## triclinic ordered PtS0.25Se1.25Te0.5 (#1), neutral antisite platinum on the tellurium sublattice (Pt_Te) (site 1 of 2), 24-atom host supercell, chemical potentials taken from the elemental phases
PET-MAD-S 1.6 (machine-learned potential) results
remark: doubtful: it includes the strain energy of another functional's geometry
formation energy: 1.7 eV

## Sr5SSe4 (I4/mmm), neutral Se vacancy (site 1 of 2), 30-atom cell, from the pure elements
PBEsol results
formation energy: 4.6 eV

## tetragonal SnZr2Mg (#139), neutral antisite magnesium on the zirconium sublattice (Mg_Zr), 36-atom host supercell, chemical potentials taken from the elemental phases
HSE06 results
remark: doubtful: it includes the strain energy of another functional's geometry
formation energy: 0.5 eV

## GeAl2O4 (Ama2), neutral Ge interstitial, 42-atom cell, from the pure elements
SCAN results
remark: doubtful: it includes the strain energy of another functional's geometry
formation energy: 4.2 eV

## hexagonal InCuSc (#194), neutral indium vacancy (V_In), 36-atom host supercell, chemical potentials taken from the elemental phases
BEEF-vdW results
remark: doubtful: it includes the strain energy of another functional's geometry
formation energy: 1.7 eV

## Y3Au2Ga (P4/mmm), neutral Ga-on-Au antisite, 24-atom cell, from the pure elements
r2SCAN+SOC results
remark: doubtful: it includes the strain energy of another functional's geometry
formation energy: 0.6 eV

## BaInVF6 (P3m1), neutral Cu interstitial, 27-atom cell, from the pure elements
PBEsol results
formation energy: 2.5 eV

## orthorhombic ordered InCl0.25I0.75 (#65), neutral antisite iodine on the chlorine sublattice (I_Cl), 32-atom host supercell, chemical potentials taken from the elemental phases
r2SCAN results
remark: doubtful: the cell's symmetry or starting geometry may have kept it from a lower structure
formation energy: 0.5 eV

## monoclinic W6Ta5Ti (#12), neutral tantalum vacancy (V_Ta) (site 2 of 3), 24-atom host supercell, chemical potentials taken from the elemental phases
HSE06 results
remark: doubtful: it includes the strain energy of another functional's geometry
formation energy: 5.4 eV

## Sr2CaSbBr3 (P4/mmm), neutral Ca-on-Sr antisite, 28-atom cell, from the pure elements
HSE06 results
remark: doubtful: it includes the strain energy of another functional's geometry
formation energy: 0.2 eV

## trigonal AlCu9NiRu (#156), neutral copper vacancy (V_Cu) (next to 8 Cu), 36-atom host supercell, chemical potentials taken from the elemental phases
SG4 results
remark: doubtful: it includes the strain energy of another functional's geometry
formation energy: 1.2 eV

## tetragonal Pt3MnY2Si4 (#115), neutral antisite silicon on the platinum sublattice (Si_Pt) (4-fold site), 30-atom host supercell, chemical potentials taken from the elemental phases
PBEsol results
formation energy: 1.9 eV